The complex formed by H at an interstitial site and substitutional C in Ge-I (at the measured lattice, charge -1, atom: Ge with 3 Ge at 2.47 Å and 1 C at 3.17 Å, 2.1 Å from the defect) was studied in r²SCAN ΔSCF (remark: such values missed their lab check; one k-point can split like atoms by about 0.3 eV), where its Ge 2p core-level shift relative to the perfect crystal equals -1.01 eV, its Ge 2p initial-state CLS vs. defect-free bulk equals -1.02 eV and its final-state contribution to the Ge 2p core-level shift relative to the perfect crystal equals 0.01 eV.